Simulation summary

At the RPBE level, an ordered alloy with Si on 1 of 8 Al sites in aluminum nitride (P6<sub>3</sub>mc) (wurtzite, charge-neutral Al<sub>7</sub>SiN<sub>8</sub> supercell, space group P3m1, uniaxial tension along [0001], other stress components relaxed) shows a σ<sub>true</sub> at 12.5% tensile strain of 26.2 GPa, a σ<sub>true</sub> at 13.1% tensile strain of 25.9 GPa, a σ<sub>true</sub> at 13.8% tensile strain of 24.5 GPa and a σ<sub>true</sub> at 15% tensile strain of 21.5 GPa. At the RPBE level, titanium mononitride (Fm-3m) (under [210] uniaxial tensile stress) (remark: past the first instability in r2SCAN) shows a σ<sub>true</sub> at 12.5% tensile strain of 31.1 GPa, a σ<sub>true</sub> at 15% tensile strain of 31.7 GPa and a σ<sub>true</sub> at 17.5% tensile strain of 31.1 GPa. At the PBEsol level, gallium(III) nitride (P6<sub>3</sub>mc) (wurtzite, [2-1-10] tension at a fixed hydrostatic pressure of 8 GPa, other stress components relaxed, stress and strain relative to the hydrostatic state) shows a σ<sub>true</sub> at 15% tensile strain of 32.0 GPa, a σ<sub>true</sub> at 17.5% tensile strain of 34.6 GPa, a σ<sub>true</sub> at 20% tensile strain of 36.0 GPa, a σ<sub>true</sub> at 21.3% tensile strain of 36.2 GPa, a σ<sub>true</sub> at 22.5% tensile strain of 36.1 GPa and a σ<sub>true</sub> at 23.8% tensile strain of 34.8 GPa. At the RPBE level, silicon (Fd-3m) (relaxed [100] tensile loading at a fixed hydrostatic pressure of −2 GPa, stress and strain measured from equilibrium at that pressure) shows a σ<sub>true</sub> at 30% tensile strain of 24.0 GPa and a σ<sub>true</sub> at 32.5% tensile strain of 22.9 GPa. According to RPBE, cobalt disilicide (Fm-3m) (C1 (fluorite) structure, fully relaxed tensile deformation in the [110] direction) (remark: past the peak, where the crystal may have given way; past the first instability in r2SCAN) has a σ<sub>true</sub> at 15% tensile strain of 22.2 GPa.